First-principles data

Q: What does HISS give for oxygen vacancy with 2 incorporated hydrogen atoms near the interface of amorphous HfO₂ on amorphous SiO₂ (0.3 Å into the amorphous HfO2 from interface 1) (remark: one site in one model; the passivant doesn't stay bonded at the defect; a nearby site is lower; a lower state of another sort isn't counted; an unsure charge correction; the same calculation in HSE06 missed its lab check)?
A: The trap energy ET − EV for the +4/+2 transition, with respect to the a-HfO₂ valence band is 2.83 eV.

Q: What does HISS give for missing O atom near the interface of amorphous HfO₂ with amorphous Al₂O₃ (0.5 Å into the amorphous Al2O3 from interface 2, at a site bonded to 2 Al + 1 Hf) (remark: one site in one model; a nearby site is lower; a lower state of another sort isn't counted; not converged with the cell's size; a lower structure may be missing; the same calculation in HSE06 missed its lab check)?
A: The trap energy ET − EV for the +2/0 transition, with respect to the a-HfO₂ valence band is 3.52 eV.

Q: What does DFT-HSE06 give for missing O atom near the interface of amorphous HfO₂ with amorphous InGaZnO₄ (4.1 Å into the amorphous InGaZnO4 from interface 2, at a site bonded to 1 Ga + 3 In) (remark: one site in one model; one charge is only metastable; the glass itself may hold the carrier; the defect moves or rebonds away from this site; a nearby site is lower; a lower state of another sort isn't counted; a lower structure may be missing; this method missed its lab check)?
A: The trap energy ET − EV for the +2/0 transition, with respect to the a-HfO₂ valence band is 2.44 eV and the separation between the amorphous HfO₂ conduction-band edge and the +2/0 trap level, EC − Et is 3.11 eV.

Task: estimate the DFT-HSE06 result for missing O atom near the interface of amorphous HfO₂ with amorphous InGaZn₄O₇ (3.1 Å into the amorphous HfO2 from interface 2, at a site bonded to 3 Hf + 1 Zn) (remark: one site in one model; one charge is only metastable; a nearby site is lower; a lower state of another sort isn't counted; not converged with the cell's size; a lower structure may be missing; this method missed its lab check).
Answer: trap energy ET − EV for the +2/0 transition, with respect to the a-HfO₂ valence band 3.75 eV and separation between the amorphous HfO₂ conduction-band edge and the +2/0 trap level, EC − Et 1.80 eV

Q: What does DFT-HSE06 give for interstitial H near the interface of amorphous HfO2 on amorphous InGa3Zn2O8 (0.2 Å into the amorphous InGa3Zn2O8 from interface 1, bonded to 1 O at charge +1, bonded to 1 Hf + 1 Zn at charge -1) (remark: one site in one model; one charge is only metastable; this method missed its lab check)?
A: The trap energy ET − EV for the +1/-1 transition, with respect to the a-HfO₂ valence band is 3.52 eV and the separation between the amorphous HfO₂ conduction-band edge and the +1/-1 trap level, EC − Et is 2.03 eV.

Q: What does DFT-HSE06 give for missing O atom near the interface of a HfO₂ film on Si(001) (2.7 Å into the amorphous HfO2 from interface 1, the upper (001) face of Si against HfO2, at a site bonded to 3 Hf) (remark: one site in one model; one charge is only metastable; a nearby site is lower; a lower state of another sort isn't counted; not converged with the cell's size; a lower structure may be missing; this method missed its lab check)?
A: The trap energy ET − EV for the +2/0 transition, with respect to the a-HfO₂ valence band is 3.72 eV and the separation between the amorphous HfO₂ conduction-band edge and the +2/0 trap level, EC − Et is 1.83 eV.

Q: What does HSE06+D3(BJ) give for a near-interface hydrogen interstitial in a-HfO₂/ML-WS₂ (0.4 Å into the monolayer WS2 from interface 2, bonded to 1 O at charge +1, bonded to 1 Hf at charge -1) (remark: one site in one model; one charge is only metastable; this method missed its lab check)?
A: The trap energy ET − EV for the +1/-1 transition, with respect to the a-HfO₂ valence band is 3.94 eV and the separation between the amorphous HfO₂ conduction-band edge and the +1/-1 trap level, EC − Et is 1.61 eV.